Simulation summary

Task: estimate the hybrid DFT (HSE06) result for rhombohedral BaTiO3 (R3m).
Answer: calculated lowest direct bandgap 4.032 eV
When BaTiO3 (tetragonal, P4mm) is measured, the smallest direct gap is 3.05 eV (single crystal, 298 K, from k^2 extrapolation, optical absorption edge).

Task: estimate the MACE-MPA-0 (machine-learned potential) result for Ba$_{3}$OSe$_{2}$ (P-3m1, No. 164).
Answer: G$_{Hill}$ 15.31 GPa, VRH Young's modulus 40.66 GPa, elastic stiffness coefficient c$_{11}$ 56.72 GPa, elastic stiffness coefficient c$_{12}$ 38.76 GPa, elastic stiffness coefficient c$_{13}$ 25.47 GPa and elastic stiffness coefficient c$_{33}$ 62.65 GPa

Q: What does hybrid DFT (HSE06) give for In$_{5}$GaP$_{4}$As$_{2}$ (P1, No. 1)?
A: The E$_{form}$ is -0.36 eV per atom.

Q: What does DFT (LDA) give for the tin platinum oxide SnPt$_{3}$O$_{8}$ (C2/m, No. 12)?
A: The harmonic mean of the directional hole effective masses is 1.461 m_e and the mixing enthalpy with respect to Pnnm PtO$_{2}$ and Pnnm SnO$_{2}$ is 22.53 meV/atom.

Q: What does r²SCAN+D3(BJ) give for the bismuth selenide Bi$_{4}$Se$_{3}$ (R-3m, No. 166) (remark: doubtful: two programs disagree under rVV10)?
A: The unit cell dimension c is 82.36 Å.

Q: What does rVV10 give for Sn3S2Se4 (P3m1)?
A: The E$_{form}$ is -0.36 eV per atom.

Q: What does hybrid DFT (HSE06) give for AgCuZnGeTe$_{4}$ (I-4, No. 82) (-0.75% biaxial strain in the (001) plane) (remark: doubtful)?
A: The calculated energy band gap is 0.43 eV.

Task: estimate the hybrid DFT (HSE06) result for AlBNP (P3m1, No. 156) (at 20 GPa).
Answer: calculated lowest direct bandgap 2.642 eV